compound & symmetry & case & theory & result \\
\hline
As$_{2}$Sb & C2/m, monoclinic & - & r²SCAN+rVV10 & Fermi-level density of states 0.13 per eV per atom \\
AgAl$_{3}$Sn$_{2}$Y$_{3}$ & P$\bar{6}$2m, hexagonal & - & DFT (r2SCAN) & reflectivity at 450 nm 55 %; reflectivity at 550 nm 53 %; reflectivity at 633 nm 55 %; reflectivity at 650 nm 56 % \\
Co$_{2}$Ga$_{3}$Ru & P4/mmm, tetragonal & - & DFT (r2SCAN) & V$_{zz}$(Co) -2.45 ×10²¹ V/m²; η of the EFG at Co 0.31; Co NQCC (absolute value) 24.9 MHz; highest Co NQR frequency 5.29 MHz; V$_{zz}$(Ru) -2.71 ×10²¹ V/m²; η of the EFG at Ru 0.76 \\
Ag$_{2}$BaNa$_{2}$Sb$_{2}$ & R$\bar{3}$m, rhombohedral & - & r²SCAN+rVV10 & energy above the convex hull 5 meV atom⁻¹; cohesive energy 2.98 eV/atom; theoretical density 5.57 g/cm^3; formation energy per atom including spin-orbit coupling -0.630 eV/atom \\
Al$_{5}$Ba$_{5}$Sn & P$\bar{6}$m2, hexagonal & 119Sn Mössbauer parameters & DFT (r2SCAN) & tin isomer shift referenced to SnO$_{2}$ or CaSnO$_{3}$ 1.97 mm/s; quadrupolar splitting for Sn -0.25 mm/s; V$_{zz}$(Sn) 2.96 ×10²¹ V/m²; η of the EFG at Sn 0.00 \\
Pu$_{3}$Te$_{4}$Y & Cmmm, orthorhombic & - & r²SCAN+rVV10 & PDOS(E$_{F}$) of yttrium 4d orbitals per eV per atom of Y 0.69; PDOS(E$_{F}$) of plutonium 6d orbitals per eV per atom of Pu 0.43; PDOS(E$_{F}$) of plutonium 5f orbitals per eV per atom of Pu 1.40; PDOS(E$_{F}$) of tellurium 5s orbitals per eV per atom of Te 0.003; PDOS(E$_{F}$) of tellurium 5p orbitals per eV per atom of Te 0.081 \\
CoV2S4 & C2/m & - & DFT (r2SCAN) & unscreened plasma frequency 0.64 eV; Fermi velocity v$_{F}$ (rms) 2.22 ×10⁵ m/s; λ × ρ$_{0}$ 277 ×10⁻¹⁶ Ω m²; ω$_{p}$,min 0.37 eV; ω$_{p}$,max 0.97 eV; ρλ product along the best axis 132 ×10⁻¹⁶ Ω m² \\
CuN$_{2}$SnTi$_{4}$ & P$\bar{6}$m2, hexagonal & - & DFT (r2SCAN) & unscreened Drude ħω_p 2.82 eV; lowest of the three principal unscreened plasma energies 1.51 eV; lowest plasmon energy 15.25 eV; solar absorptivity of the opaque material 42 %; visible light transmittance of a 10 nm film 20 %; hyperbolic spectral bandwidth Δ(ħω) 0.00 eV \\